| compound | symmetry | functional | result | experimental value |
|---|---|---|---|---|
| cubic lead hafnium oxide | Pm-3m, #221 | r²SCAN | density ρ 10.21 g cm⁻³; energy above the lowest-energy combination of other phases 61 meV/atom; E_coh per atom 6.26 eV per atom | - |
| UPtAs | P63/mmc | r²SCAN | density ρ 13.41 g cm⁻³; E_coh per atom 5.68 eV per atom; N(EF) 0.702 per eV per atom | - |
| SrRhP | P-6m2 | r2SCAN+rVV10 | density ρ 5.77 g cm⁻³; energy above the lowest-energy combination of other phases 124 meV/atom; E_coh per atom 4.79 eV per atom; N(EF) 0.83 per eV per atom | - |
| hauerite (MnS2) | Pa-3 | r²SCAN | density ρ 3.56 g cm⁻³; energy above the lowest-energy combination of other phases 64 meV/atom; E_coh per atom 3.76 eV per atom | density 3.463 g/cm³ (specific gravity relative to water) |
| lead monoselenide | R-3c, #167 | r2SCAN+rVV10 | density ρ 7.79 g cm⁻³; energy above the lowest-energy combination of other phases 115 meV/atom; E_coh per atom 3.46 eV per atom | PbSe (Fm-3m): cohesive energy 523 kJ/mol (heats of formation); PbSe (cubic, Fm-3m): density 8.15 g/cm³ |
| N2STh2 | P-3m1, #164 | r²SCAN | density ρ 8.95 g cm⁻³; energy above the lowest-energy combination of other phases -292 meV/atom; E_coh per atom 7.14 eV per atom | density 9.04 g/cm³ (Ce2O2S type, X-ray density, X-ray diffraction) |
| GeLuV | I4/mmm, #139 | GGA-PBE | density ρ 8.85 g cm⁻³; energy above the lowest-energy combination of other phases 69 meV/atom; E_coh per atom 4.94 eV per atom; N(EF) 0.94 per eV per atom | - |
| MgO8V7 | C2/m, #12 | r²SCAN | density ρ 5.42 g cm⁻³; E_coh per atom 5.88 eV per atom | - |